Computed values

Crystal, Space group, Theory, Absorption of a small sphere in water (400 to 700 nm) [μm²/μm³], Absorption of a small sphere in water (700 to 1350 nm) [μm²/μm³]
Ba2InGa3Sn4, P-4m2, r²SCAN, 11, 4.6
MgZr3O, "Cmcm, No. 63", r²SCAN, 16, 4.7
Ni4GaSi, "Pmc2_1, No. 26", r²SCAN, 21, 4.6
TiMo2Ga2, "P4/mbm, No. 127", r²SCAN, 10, 4.0
VNiGa, "I4mm, No. 107", r²SCAN, 11, 4.6
Mn3FeN4, I-42m, r²SCAN, 17, 7.1
Ta4Ru5Zn, "P4/mmm, No. 123", r²SCAN, 7.5, 5.0
Mg3Au12In, "P4/mmm, No. 123", r²SCAN, 24, 1.8
BaCu2Zn3, "P6/mmm, No. 191", r²SCAN, 23, 3.6
ScPt, "Cmcm, No. 63", r²SCAN, 16, 7.1
LaRhSb, Pnma, r²SCAN, 13, 7.1
EuAgTiO4, "Pbcm, No. 57", r²SCAN, 2.4, 1.7
CeMgTl, "P-62m, No. 189", r²SCAN, 17, 3.5
CaMg2Ga, P4/nmm, r²SCAN, 19, 3.9
Mo2Zn9Al3, "P-3m1, No. 164", r²SCAN, 8.0, 7.7
Fe7Al2, "P-3m1, No. 164", r²SCAN, 17, 5.8